First-principles data

We ran r²SCAN on gold hopping between interstitial positions in hexagonal zirconium diboride (ZrB2) (#191) (remark: not checked against measurements; a lower path may be missing) and found that its migration barrier within the (001) plane is 4.91 eV, its upper bound on the migration barrier for three-dimensional diffusion is 5.13 eV and its migration barrier for purely interstitial diffusion, without occupying a host lattice site is 0.37 eV.
When the N-for-O substitution in amorphous In-Zn oxide with 5 In to every 1 Zn (Fermi energy set to the CBM, with respect to ½N2 and ½O2) is calculated with HSE06 (relaxed in HSE06) (remark: a learned potential made the glass; not checked against measurements, and a related check on crystals missed), the standard deviation of the defect formation energy across sites (q = -1) is 0.30 eV.
When C interstitial near the interface of SiO2 on the (0001) and (000-1) faces of 4H-SiC, model 3 (4.9 Å deep in amorphous SiO2, counted from interface 1 (Si face (0001) of 4H-SiC), coordinated by 1 O and 1 Si at charge +2, by 1 O and 2 Si at charge -1) is calculated with r²SCAN (remark: one site in one model; includes a wider rearrangement of the stack; the same calculation in HSE06 missed its lab check), the thermodynamic charge-state transition energy (0/-1) measured from the valence band top of 4H-SiC is 2.17 eV.
We ran ωB97X-D3(BJ) on the transition state of the gas-phase reaction Ru(C2H5)Cp(CO)2 + Si(NH2)(OSiH3)3 → Ru(NH2)Cp(CO)2 + Si(OSiH3)3(CH2CH3) (singlet path; second reactant: a molecular model of an amino group on oxide; surface modeled: silicon oxynitride) and found that its forming Si–C bond length is 1.95 Å and its Mayer bond order between the bond-forming Si and C atoms is 0.99.
We ran LC-ωPBE-D3(BJ)/SMD//B3LYP-D4 on Ge–Ge bond scission by HF2⁻ in water for the germanium model cluster Ge(OH)F2–GeH3 (explicit solvation by 3 further H2O, 1 mol dm⁻³ etchant, by an associative mechanism) (remark: this method missed its lab check) and found that its reactant-complex free energy at 25 °C, referenced to the free reactants is 26.2 kJ/mol, its free energy of intermediate 1 (adduct) at 25 °C with respect to the separated reactants is 8.6 kJ/mol, its G(TS2) − G(separated reactants) at 25 °C (TS2: Ge–F formation + 3 H transfers) is 53.2 kJ/mol, its relative Gibbs energy of the adduct INT2 (25 °C, separated reactants as zero) is 18.9 kJ/mol, its Gibbs energy of the third transition state relative to the separated reactants (Ge-Ge breaks and H transfer, 25 °C) is 158.4 kJ/mol and its relative Gibbs energy of IM3 at 25 °C (bond broken, new group bound to the center, separated reactants = 0) is 132.5 kJ/mol.
We ran rev-vdW-DF2//r²SCAN+rVV10 on ZrCl4 adsorbed on bare zinc-blende ZnS(110) (coverage 0.82 per nm², intact) (remark: the same calculation in r2SCAN+rVV10 missed its lab check) and found that its E_slab+ads − E_slab − E_ads,free is -1.09 eV.
When CoAl (Pm-3m) (in tension along [211], other stresses relaxed) is calculated with r²SCAN (remark: run without spin, though a magnetic state lies lower at the highest stress), the volumetric strain at a tensile strain of 1% is 0.6 %, the volumetric strain at a tensile strain of 2.5% is 1.5 %, the volumetric strain at a tensile strain of 5% is 2.9 %, the volumetric strain at a tensile strain of 7.5% is 4.2 %, the volumetric strain at a tensile strain of 10% is 5.5 % and the volumetric strain at a tensile strain of 12.5% is 6.8 %.
We ran r²SCAN on HSE06 geometries on manganese on the silicon site in sinoite (disilicon dinitride oxide) (charge +1, spin 1, about C1 symmetry, nucleus: N with 1 Mn at 1.75 Å and 2 Si at 1.75 to 1.77 Å, 1.75 Å from the atom with the most spin) and found that its C_Q(¹⁴N) is 1.43 MHz and its spin density integrated over the atom's Voronoi cell is 0.012 electrons.
We ran HSE on the complex formed by the silicon vacancy and phosphorus on the silicon site in hafnon (hafnium silicate) (charge 0, spin 1/2, about C1 symmetry, nucleus: O with 1 O at 1.31 Å and 2 Hf at 2.18 to 2.29 Å, 1.31 Å from the atom with the most spin) and found that its ¹⁷O HFC principal value A_ii (lowest in magnitude) is 19.5 MHz, its oxygen-17 hyperfine interaction tensor eigenvalue with the middle absolute value is 23.6 MHz, its ¹⁷O A-tensor eigenvalue of largest magnitude is -122 MHz and its core correction A_1c to the ¹⁷O Fermi-contact hyperfine coupling is 38.0 MHz.
We ran HSE on interstitial ruthenium in 4H-silicon carbide (4H polytype, charge +1, spin 1/2, about Cs symmetry, nucleus: Si with 4 C at 1.78 to 2.02 Å and 1 Ru at 2.14 Å, 2.14 Å from the atom with the most spin) (remark: the isotropic part lacks core polarization) and found that its isotropic hyperfine constant a(²⁹Si) is -3.99 MHz and its ²⁹Si anisotropic hyperfine parameter b (with A∥ = a + 2b) is -6.51 MHz.
When the gas-phase dissociative ionization e⁻ + Ge(OH)(OtBu) → Ge(OH)⁺ + OtBu + 2 e⁻ is calculated with CCSD(T)//ωB97X-D3(BJ) (remark: not checked against measurements), the thermodynamic energy threshold E_thr at 0 K is 11.02 eV.
We ran DD-r²SCAN + one-dimensional multiphonon theory with HSE06 coupling on the complex formed by interstitial hydrogen and aluminum on the zirconium site in ordered Hf0.5Zr0.5O2 (#7) (spin-polarized, total moment 1 μB at charge state -1 and 0 μB at charge state -2, not the lowest-energy structure but a metastable one at charge state -1) (remark: one charge is never the lowest (negative U); the host also self-traps holes; depends on where the coupling is taken; such values missed their lab check badly, and real capture can be far faster) and found that its direct nonradiative multiphonon hole capture cross section at T = 300 K, initial charge state -2 is 4.6e-15 cm².
We ran HSE on Ga on Al's site next to a vacancy of N in wurtzite AlN (P63mc) (net spin 0 μB at charge +1 and 1 μB at charge 0) and found that its mass-weighted atomic displacement between the relaxed +1 and 0 charge states is 1.95 amu^½ Å and its max. atomic displacement, +1/0 is 0.16 Å.
We ran HISS on the dangling orbital on arsenic coordinated by two Ga and one Al in the vicinity of the interface that Al2O3 forms with the As-terminated (001) surface of GaAs (1.0 Å into the GaAs from interface 2, the lower As-terminated (001) face of GaAs against Al2O3, total charge 0, reaction: As-H → bare As + H on a nearby anion) (remark: one path at one site in one model; not checked against measurements) and found that its ΔE‡ (forward) is 2.05 eV, its activation energy for the reverse reaction, E_a,r is 0.67 eV and its total-energy change from initial to final state is 1.38 eV.
When a bilayer of BiTeI (I-Bi-Te from the bottom) on BiTeI (Te-Bi-I from the bottom) in AbC CaB stacking (sites lettered from the bottom, anions in capitals) is calculated with r²SCAN+rVV10 (remark: not checked against measurements), the E − E(AbC AbC) is 77.13 meV per unit cell and the perpendicular distance between facing atomic planes of neighbouring layers is 4.068 Å.
When the reaction IrF6* → IrF5* + F* on Si-terminated IrSi(011) (axes b < a < c) precovered with 3.8 N(CH3)2 per nm² (1.57 nm² of surface per periodic cell) is calculated with harmonic transition-state theory on optB88-vdW//rev-vdW-DF2 (remark: the same calculation in rev-vdW-DF2 missed its lab check on clean surfaces' barriers; the layer rearranges into a higher form than its reference, and a lower one may exist; any barrier to entering the layer is left out; may be too fast, as any rise to the separated fragments isn't counted), the base-10 logarithm of the reaction probability per incident gas molecule at 300 °C, if not blocked by the layer is 0.0.
We ran r²SCAN with HSE06 band edges on gold on the indium site in monoclinic ordered In0.125Al0.875N (#8) (atomically ordered alloy) (remark: spin-orbit coupling matters here, and is left out; less sure for a partly filled d or f shell; the host's gap may be too narrow) and found that its (0/1+) thermodynamic transition level above the valence band edge is 1.44 eV, its (0/1+) thermodynamic transition level below the conduction band edge is 3.09 eV, its (1-/0) thermodynamic transition level above the valence band edge is 2.22 eV, its (1-/0) thermodynamic transition level below the conduction band edge is 2.31 eV, its (2-/1-) thermodynamic transition level above the valence band edge is 2.85 eV and its (2-/1-) thermodynamic transition level below the conduction band edge is 1.68 eV.
We ran PW6B95-D3(BJ)//ωB97X-D3(BJ) on the gas-phase oxidative addition TaHCp2 + NH3 → TaH2(NH2)Cp2 (remark: the same calculation in ωB97M-V missed its lab check on activation energies; strong spin-orbit coupling is left out) and found that its enthalpy of the singlet transition state relative to the separated reactants at 298 K is 20.0 kJ/mol.
We ran GGA-PBEsol on the band of the wag of H bonded to B and Ru (the higher in wavenumber of 2 such; one mode per cell) at the reacting site after the step BH3 → BH2* + H* on clean Ru(0001) surface (cell covering 1.0 square nanometres) (remark: such values missed their lab check in r2SCAN+rVV10; the product may have lower forms) and found that its ν̃_harm is 591 cm-1.
We ran transition-state theory with Eckart tunneling on ωB97M-V//ωB97X-D3(BJ) on the gas-phase reaction Zr(OH)3Cl + H2O → Zr(OH)4 + HCl (remark: this method missed its lab check on rates) and found that its decadic logarithm of the reaction rate constant in cm³ per molecule per second at 100 °C in the high-pressure limit is -16.6, its decadic logarithm of the reaction rate constant in cm³ per molecule per second at 200 °C in the high-pressure limit is -15.9, its decadic logarithm of the reaction rate constant in cm³ per molecule per second at 300 °C in the high-pressure limit is -15.4 and its decadic logarithm of the reaction rate constant in cm³ per molecule per second at 400 °C in the high-pressure limit is -15.0.
We ran rev-vdW-DF2 on Rh adatom bearing a cyclic C(CHCH3)CHCHCHCH ligand on Rh(100) (remark: this method missed its lab check; an adsorbate's ring lies on the surface, and has nearly left its metal) and found that its ΔE_f (vs. Rh(s), CH4(g), H2(g)) is 5.22 eV.
We ran r²SCAN ΔSCF on the O atom (of those within 4 Å) whose 1s level changes most at an O vacancy holding two H (charge 0) in amorphous Ga-Zn oxide (Ga:Zn = 5:1) (remark: not checked against measurements; a learned potential made the glass; some sites include a lasting rearrangement of the glass) and found that its average O 1s binding energy shift of 8 sites with respect to the O average in the defect-free film is 0.09 eV, its shift in O 1s core-electron binding energy (ΔCEBE) from the O average of the film without defects, minimum of 8 sites is -0.62 eV, its shift in O 1s core-electron binding energy (ΔCEBE) from the O average of the film without defects, maximum of 8 sites is 1.02 eV and its O 1s binding energy shift scatter (1σ, 8 sites) is 0.55 eV.
When HNMe2 adsorbed on bare amorphous HfO2 (coverage 0.84 per nm², intact) is calculated with ωB97M-V//r²SCAN+rVV10 (remark: not checked against measurements; one small patch, and a learned potential made the glass), the E_slab+ads − E_slab − E_ads,free is -2.07 eV.
We ran rev-vdW-DF2 on the band of the rock of NH2 bonded to Si (mixed with the Si-N stretch of NH2 bonded to Si; the higher in wavenumber of 2 such; 4 modes per cell) at the reacting site after the step N-H* + MoF6 → N-MoF5* + HF on β-Si3N4(0001) with 6.0 NH2 and 6.0 NH per nm² (1.5 nm² cell) (remark: not checked against measurements; other bonds also changed, which the equation doesn't show; the product may have lower forms) and found that its integrated IR absorption intensity per cell, polarised along the surface normal is 23 km/mol.
When model 2 of the a-SiO2/a-InGaZnO4 interface with a nearby oxygen vacancy (6.6 Å from interface 1 on the amorphous InGaZnO4 side) is calculated with HISS (remark: one site in one model; one charge is only metastable; the defect moves or rebonds away from this site; a lower structure may be missing; the same calculation in HSE06 missed its lab check), the trap energy E_T − E_V for the +2/+1 transition, with respect to the a-InGaZnO4 valence band is 6.50 eV.
We ran transition-state theory with Eckart tunneling on ωB97M-V//ωB97X-D3(BJ) on the gas-phase reaction SiF4 + CH3CH2OH → SiF3OCH2CH3 + HF (remark: this method missed its lab check on rates) and found that its log10(k_∞/k_coll) at 100 °C is -14.7, its log10(k_∞/k_coll) at 200 °C is -12.7, its log10(k_∞/k_coll) at 300 °C is -11.4 and its log10(k_∞/k_coll) at 400 °C is -10.4.
When the reactant-side complex in the gas-phase protolytic ligand exchange NbI5 + CH3CH(CH3)OH → Nb(CH3CH(CH3)O)I4 + HI (spin multiplicity 1) is calculated with ωB97X-D3(BJ), the interatomic distance R(Nb-I) for the bond cleaved during the reaction is 2.69 Å, the Mayer bond order (MBO) of the Nb–I bond cleaved during the reaction is 1.18, the interatomic distance R(H-O) for the bond cleaved during the reaction is 0.97 Å, the Mayer bond order (MBO) of the H–O bond cleaved during the reaction is 0.92, the separation of the niobium and oxygen atoms between which the reaction forms a bond is 2.30 Å and the bond order (Mayer) of the Nb–O bond formed on going from reactants to products is 0.26.
When the reaction Si-C + H2S → Si-SH + H-C of one molecule with one Si-C bond in hybrid organosilica glass (SiCOH) with CH2 substituted for one in four bridging oxygens (simulation cell Si32C16O48H32) (attack on Si bonded to 1 O and 3 C, cleaving one 1.9 Å bond to C that carries 2 H and 2 Si, at 108°, 109° and 117° to that bond, site chosen for low product energy) is calculated with rev-vdW-DF2 on r²SCAN+rVV10 geometries (remark: not checked against measurements; the glass is a bond-switching model), the ΔE(free molecule + empty glass → pre-reaction complex) is -0.01 eV.
We ran rev-vdW-DF2 on SiHI2 adsorbed on Ni/Si-terminated NiSi(111) precovered with 0.6 iPr-dad per nm² (1.54 nm² cell, iPr-dad: 1,4-diisopropyl-1,4-diazabutadiene) (remark: this method missed its lab check on clean surfaces) and found that its energy of formation from HI(g), SiH4(g) and H2(g) is -2.78 eV.
When interstitial N at the coincidence interface of tetragonal MoSi2(110) with β-Si3N4(0001) (one solute atom per 0.53 nm², with Si3N4 strained 3.1% and 2.8% to fit a 3:1 surface-cell match at 29.9° rotation) is calculated with GGA-PBEsol (remark: the same calculation in r2SCAN missed its lab check; an idealized interface, with no sites tried inside the Si3N4; the fracture surfaces are metastable), the Rice-Wang change in work of separation per solute atom, solute on the MoSi2 fracture surface (negative if embrittling) is -0.05 eV.
When the reaction Si-O + H2 → Si-H + H-O of one molecule with one Si-O bond in MgSiO3 (amorphous) (for cleavage of an individual 1.56 Å Si–O bond chosen for a low-lying transition state, target Si bearing 4 O, departing O shared by 1 Si and 1 Mg, bridging angle 144°) is calculated with PBE0-D3(BJ) on r²SCAN+rVV10 geometries (remark: the same calculation in r2SCAN+rVV10 missed its lab check on reaction energies; a learned potential made the glass; the search is unsure in glasses with a metal; the attacked bond doesn't fully break), the reaction energy ΔE referenced to the isolated molecule and the bare glass, negative if favorable is 1.17 eV.
We ran HSE on the complex formed by phosphorus on the silicon site and nitrogen on the oxygen site in zircon-type ZrSiO4 (charge -1, spin 1/2, about C1 symmetry, nucleus: Si with 4 O at 1.61 to 1.63 Å, 3.68 Å from the atom with the most spin) (remark: this charge is never the stable one; the isotropic part lacks core polarization) and found that its ²⁹Si principal hyperfine coupling constant (smallest in magnitude) is 0.14 MHz, its middle principal silicon-29 HFC value by magnitude is 0.90 MHz and its ²⁹Si HF tensor principal value A_ii (largest in magnitude) is -1.26 MHz.